DFT results

r²SCAN gives a Zn atom (bonded to 4 O; 3.69 Å from the defect) at an O vacancy holding two H (charge +2; as one H on metal and a hydroxyl; the missing O was bonded to 1 In and 3 Zn; nearest metals Zn at 1.9 Å, Zn at 2.0 Å, In at 2.2 Å, Zn at 2.2 Å and Zn at 2.8 Å) in amorphous In-Zn oxide (In:Zn = 1:2) (remark: not checked against measurements; a learned potential made the glass; without the cell's charged background, about 0.2 eV higher per unit of positive charge; with the core hole its sign may differ) an initial-state Zn 1s binding energy relative to the average for zinc in the defect-free film of 0.07 eV and a change in the atom's initial-state Zn 1s binding energy on introducing the defect of -0.06 eV.
r²SCAN gives a Zn atom (bonded to 4 O; 2.58 Å from the defect) at interstitial H (charge -1; as a hydroxyl; nearest metals Zn at 2.3 Å, Zn at 2.3 Å, Ga at 2.4 Å, Zn at 2.4 Å and Zn at 2.6 Å) in amorphous Ga-Zn oxide (Ga:Zn = 1:5) (remark: not checked against measurements; a learned potential made the glass; it may ionize in a larger cell; metals trap two of the electrons, and in HSE06 such forms are almost never as stable as charge +1; without the cell's charged background, about 0.2 eV higher per unit of positive charge; with the core hole its sign may differ) an initial-state Zn 1s binding energy relative to the average for zinc in the defect-free film of -0.01 eV and a change in the atom's initial-state Zn 1s binding energy on introducing the defect of -0.09 eV.
r²SCAN predicts that a Zn atom (bonded to 4 O; 3.83 Å from the defect) at an O vacancy (charge 0; the missing O was bonded to 1 Ga and 3 Zn; nearest metals Zn at 1.4 Å, Zn at 1.8 Å, Zn at 2.1 Å, Ga at 2.2 Å and Ga at 3.5 Å) in a-GaZnO (Ga:Zn = 1:1) (remark: not checked against measurements; a learned potential made the glass; with the core hole its sign may differ) has an initial-state Zn 1s binding energy relative to the average for zinc in the defect-free film of 0.34 eV and a change in the atom's initial-state Zn 1s binding energy on introducing the defect of 0.00 eV.